At the PET-MAD-S 1.6 (machine-learned potential) level, Pt8Cd (space group I4/mmm, tetragonal) shows a lowest zone-center optical phonon frequency (negative if imaginary) of 81.94 cm⁻¹. According to HSE06, C14 TiCr2 (space group P63/mmc) (-1.5% biaxial strain in the (10-10) plane) has a calculated band gap of 0.0 eV. At the r2SCAN level, Ru2Ir9Co (space group P4/mmm, tetragonal) ((001) in-plane biaxial strain of -2.4%) (remark: doubtful) shows a magnetic moment of 0.2 μB/atom. According to PBEsol, Mg5Ag6Ga (space group Immm, orthorhombic) has a lowest zone-center optical phonon frequency (negative if imaginary) of 41.16 cm⁻¹. According to PBEsol, LiIrSe2 (space group P-3m1, trigonal) (at 4 GPa) has a K_0 of 87 GPa. At the r2SCAN+rVV10 level, β-krypton difluoride (at 2 GPa) shows a V/N of 18 A^3/atom. At the r2SCAN level, Fe6GaAl (space group P4/mmm, tetragonal) shows a magnetic moment of 1.8 μB/atom. At the AM05 level, Ag3HfCl7 (space group Cm, monoclinic) shows a calculated minimum direct energy gap of 2.817 eV.